VSn2Pt2Se10 (space group P-3m1) by HSE12 -> largest on-site spin moment 1.996 Bohr magnetons
AlCuNiIr (space group F-43m) by PET-OMat-S (machine-learned potential) -> VRH shear modulus G 59.00 GPa, modulus of elasticity (Hill average) 160.8 GPa, stiffness matrix element C11 222.5 GPa, stiffness matrix element C12 181.6 GPa, stiffness matrix element C44 115.6 GPa, Poisson's ratio νH in the Hill approximation 0.363
Al3W (space group Fmmm) by PBEsol -> DOS within ~0.4 eV of EF 0.650 states/eV per atom
Hf2Sc2N3 (space group C2/m), (110) facet, 9.1 Å thick film by r2SCAN -> mean nearest-neighbour distance 2.136 Å, film thickness t from the outermost nuclear positions 8.078 Å, shortest interatomic contact 2.036 Å
Pt4Pd4Zn (space group I4/mmm) by PBEsol -> bulk elastic modulus 232 GPa
Ba3Ge2Si2 (space group Immm), neutral Ge self-interstitial (Ge_{i}), 35-atom host supercell, chemical potentials taken from the elemental phases by PET-OMAD-S (machine-learned potential) -> ΔEf 0.9 eV
Cd4ZnS4Se (space group Imm2), Ag substituting for Cd (site 4 of 4), 1 in 12 by PET-OMAD-S+D3(BJ) (machine-learned potential) -> ΔE_sub 1.8 eV
PbInBa2P, slab model of the (010) surface, slab thickness of about 10 Å, surface indexed in the ordered cell by HSE06 (remark: doubtful: this k-mesh is coarse for a metal) -> E_vac − E_VBM 3.4 eV
AlMo2C (space group R3m), (11-20) facet, 4.5 Å thick film by HISS -> theoretical band gap Eg 0.0 eV
Ga4Pd2PtBa (space group R-3m), Al substituting for Ga (AlGa) (13-fold site), 1 of 16 replaced by PBEsol -> ΔE_sub -0.6 eV
ZnMgS2 (space group Pna2_1), Se substituting for S (SeS) (site 2 of 2), 1 of 16 replaced by LDA -> theoretical maximum bandgap in the neighbourhood of the Fermi energy 2.769 eV, theoretical energy of the lowest unoccupied state relative to the highest occupied state 2.769 eV
C54 Al2Ru, Ag substituting for Ru (AgRu), 1 of 8 replaced by r2SCAN+SOC -> theoretical energy of the lowest unoccupied state relative to the highest occupied state 0.000 eV
Ag3Pt2Sc3 (space group P-62m), (10-10) facet, 6.3 Å thick film by PBEsol -> E_surf 1.9 J/m2
USb2O6 (space group C2/m), 2D slab, 2L by HSE06+D3(BJ) -> E_vac − E_VBM 6.5 eV
Zn2Y4Ge2AsN7 (space group Pm), dopants on mutually distant sites by GW (G0W0 from r2SCAN) -> theoretical maximum bandgap in the neighbourhood of the Fermi energy 2.131 eV, theoretical energy of the lowest unoccupied state relative to the highest occupied state 2.131 eV
AlInZr6 (space group Pm-3), neutral Al vacancy defect (VAl), 32 atoms/cell by PBEsol+D3(BJ) -> DOS within ~0.4 eV of EF 1.091 states/eV per atom
InK3P2 (space group C2/c), S substituting for P (SP), 1 of 8 replaced by SOGGA -> ΔE_sub -0.8 eV
SnIn4Ag3 (space group P3m1), Pb substituting for In (PbIn) (next to 3 Ag and 9 In), 1 of 16 replaced by LDA (remark: doubtful) -> DOS within ~0.4 eV of EF 0.380 states/eV per atom
BaMgF4 (space group Cmc21), (010) surface, 7.3 Å film by PBEsol -> electron affinity (EA) 1.5 eV
TiZrHf2Ge4O16 (space group Pmm2) by SevenNet-0 (machine-learned potential) -> volume per atom 11 Å^3/atom
NiRuHfSi2 (space group I-4m2), (100) facet, 3.8 Å thick film by TM (remark: doubtful: it includes the strain energy of another functional's geometry) -> E_surf 2.5 J/m2
Al2Th2C3 (space group Pnnm), Zr substituting for Th (ZrTh), 1 of 8 replaced by r2SCAN -> lattice parameter along the a axis 5.401 Å, unit cell dimension b 11.51 Å, cell parameter along the c axis 3.481 Å, average distance from the dopant site to its 6 nearest neighbors 2.498 Å, change in average atomic volume -2.203 %
FeGdSi (space group P4/nmm) by PBEsol -> lattice parameter along the a axis 3.989 Å, cell parameter along the c axis 6.555 Å; vs expt.: a = 4.001, c = 6.798 Å (PbFCl type)
Ga2IrHf5 (space group Fmmm), neutral Hf vacancy defect (VHf) (4-fold site), 32 atoms/cell by HSE06 -> DOS within ~0.4 eV of EF 0.764 states/eV per atom
Bi2InTe4 (space group R-3m), 2D slab, 1 ML by vdW-DF-cx (remark: doubtful: it includes the strain energy of another functional's geometry) -> formation enthalpy -0.2 eV atom⁻¹
Nb3TaZr4N8 (space group Amm2), neutral O in an interstitial position (O_{i}), 32 atoms/cell by r2SCAN -> DOS within ~0.4 eV of EF 0.337 states/eV per atom
AuLiC2 (space group P-6m2), (11-20) facet, 13.1 Å thick film by HSE06 -> E_surf 0.2 J/m2
NiFe2W (space group I-4m2), (100) facet, 3.6 Å thick film by r2SCAN -> vacuum work function 4.5 eV
Zn4HgTe5 (space group Imm2), (100) facet, 6.5 Å thick film by PBEsol -> E_vac − E_VBM 5.2 eV
YbIn3 (space group Pm-3m), (111) surface, 7.9 Å film by SevenNet-0 (machine-learned potential) -> E_surf 0.5 J/m2
YZrSe3 (space group P21/m), (010) surface, 5.7 Å film by r2SCAN -> mean nearest-neighbour distance 2.634 Å, film thickness t from the outermost nuclear positions 6.698 Å, shortest interatomic contact 2.533 Å
SiO2 (space group Ibam) by HSE06 -> lattice parameter along the a axis 5.017 Å, unit cell dimension b 10.91 Å, cell parameter along the c axis 8.952 Å